Crystal  Case  Functional  Remark  Result
H-terminated Ge(100)-(2×1) (one H per dimer atom)  ordered monolayer of the alkene C14H12 (Ge-H* + R-CH=CH2 → Ge-CH2CH2R*, R = biphenyl-4-yl), areal density 3.13 nm⁻², 2-molecule supercell  rev-vdW-DF2  this kind of calculation missed its lab check; such tilts were far too large  avg. tail tilt vs. surface normal 47.5 °
amorphous indium gallium oxide with an atomic In:Ga ratio of 2:1  O atom (bonded to 2 In and 1 Ga; 3.64 Å from the defect) at interstitial H (charge +1; as a hydroxyl; nearest metals In at 2.5 Å, Ga at 2.6 Å, In at 2.6 Å, Ga at 2.8 Å and In at 2.8 Å)  r2SCAN  such values missed their lab check; a learned potential made the glass  C_Q(¹⁷O) 5.23 MHz; asymmetry ηQ of the quadrupole coupling tensor 0.79